First-principles data

At the GGA-PBE level, La₃Si₂N₃O₄ in Immm shows a hole mass (harmonic mean over directions) of 0.955 m_e.
According to LDA, KLaTi2O6 in P4/mmm (+3% biaxial strain in the (100) plane) (remark: doubtful) has a hole mass (harmonic mean over directions) of 1.157 m_e.
According to GGA-PBE, Hf2SnGeO8 in Immm (-0.8% biaxial strain in the (001) plane) has a hole mass (harmonic mean over directions) of 1.737 m_e, an energy relative to the unstrained cell of 2.807 meV/atom and a mean in-plane stress, positive in tension of -4.651 GPa.
At the GGA-PBE level, lithium nitrate (LiNO₃) in R-3c (remark: doubtful) shows a hole mass (harmonic mean over directions) of 3.851 m_e.
According to AM05, Mg₂GeSnO₆ in Cc (biaxially strained by +1.5% in the (100) plane, cell otherwise fixed) has a hole mass (harmonic mean over directions) of 5.138 m_e.
According to GGA-PBE, Na2LiS3 in Amm2 has a hole mass (harmonic mean over directions) of 0.928 m_e.
At the rSCAN level, rutile-type calcium bromide (uniaxial [110] strain of +2%) shows a hole mass (harmonic mean over directions) of 1.642 m_e.
At the GGA-PBE level, chlorargyrite (silver chloride) shows a hole mass (harmonic mean over directions) of 0.739 m_e.
At the GGA-PBE level, lead zirconate (PbZrO₃) in Pm-3m (with the lattice vectors of PbTiO₃) shows a hole mass (harmonic mean over directions) of 0.401 m_e.
According to WC, β-silicon nitride in P6₃/m has a hole mass (harmonic mean over directions) of 0.970 m_e.
According to GGA-PBE, In₃Al₂GaP₃As₃ in Cm (uniaxial [001] strain of -1%) has a hole mass (harmonic mean over directions) of 0.142 m_e, an energy relative to the unstrained cell of 0.742 meV/atom and a uniaxial stress, positive in tension of -0.940 GPa.
According to r²SCAN, scandium aluminum nitride (Sc₃AlN₄) in Pm (with the lattice vectors of In₃AlN₄) (remark: doubtful) has a hole mass (harmonic mean over directions) of 2.493 m_e.
At the LDA level, Ge₂SeTe in Pmn2₁ shows a hole mass (harmonic mean over directions) of 0.241 m_e.
At the GGA-PBEsol level, GaAlBN3 in P3m1 (at 1.5 GPa) shows a hole mass (harmonic mean over directions) of 0.649 m_e.
According to GGA-PBE, a 2D sheet of cadmium mercury bromide (CdHgBr₄) (remark: doubtful) has a hole mass (harmonic mean over directions) of 0.990 m_e.
At the optB86b-vdW level, ZrSiO4 in P21 (remark: doubtful) shows a hole mass (harmonic mean over directions) of 3.247 m_e.
According to r²SCAN, cesium silver antimony bromide double perovskite in Fm-3m has a hole mass (harmonic mean over directions) of 0.356 m_e.
At the GGA-PBE level, CdZnSn2O6 in R3 (-0.5% biaxial strain in the (0001) plane) shows a hole mass (harmonic mean over directions) of 2.533 m_e, an energy relative to the unstrained cell of 0.659 meV/atom and a mean in-plane stress, positive in tension of -1.506 GPa.
According to LDA, potassium hexabromotellurate (K₂TeBr₆) in Fm-3m (at 2 gigapascals) has a hole mass (harmonic mean over directions) of 0.987 m_e.
According to LDA, MgZn3O4 in P3m1 has a hole mass (harmonic mean over directions) of 0.634 m_e.
At the GGA-PBEsol level, Ti₂SiGeN₄O₂ in P1 (under biaxial strain of +1% in the (001) plane) (remark: doubtful) shows a hole mass (harmonic mean over directions) of 1.725 m_e.
At the GGA-PBE level, magnesium zirconium oxide (MgZr₂O₅) in Cmcm (under biaxial strain of +0.75% in the (001) plane) (remark: doubtful) shows a hole mass (harmonic mean over directions) of 1.132 m_e.
According to r²SCAN, hafnium zirconium oxide (HfZr₃O₈) in P-4m2 (uniaxial [110] strain of +0.8%) (remark: doubtful) has a hole mass (harmonic mean over directions) of 1.527 m_e.
According to GGA-PBE, niobium manganese cobalt antimonide (Nb₂MnCoSb₂) in R3m has a hole mass (harmonic mean over directions) of 0.620 m_e, a shear modulus (Hill average) of 77.18 GPa, a Young's modulus (Hill average) of 199.6 GPa, an elastic constant C11 of 258.0 GPa and an elastic constant C12 of 106.9 GPa.
According to GLLB-SC, GeSi₂ in I-4m2 has a hole mass (harmonic mean over directions) of 0.187 m_e.
According to GGA-PBEsol, SnGe₃Si₂N₈ in Pm (+2.25% shear deformation between [001] and [010]) (remark: doubtful) has a hole mass (harmonic mean over directions) of 1.789 m_e.
According to LDA, TiSi3O8 in R-3m (-2.25% biaxial strain in the (11-20) plane, other dimensions held) has a hole mass (harmonic mean over directions) of 1.957 m_e.
At the TASK level, aluminum gallium nitride (AlGa₂N₃) in Cc (-1.5% strain along the [100] axis, no transverse cell relaxation) shows a hole mass (harmonic mean over directions) of 0.563 m_e.
At the LDA level, AlB₃N₂P₂ in Pmm2 shows a hole mass (harmonic mean over directions) of 0.338 m_e.
According to mBJ, scandium gallium aluminum nitride (ScGa₂AlN₄) in Pm (remark: doubtful) has a hole mass (harmonic mean over directions) of 0.684 m_e.
According to GLLB-SC, magnesium zinc telluride (MgZnTe₂) in P3m1 (under biaxial strain of +2.4% in the (0001) plane) has a hole mass (harmonic mean over directions) of 0.374 m_e.
At the GGA-PBE level, ScGaAlN3 in Imm2 shows a hole mass (harmonic mean over directions) of 0.484 m_e.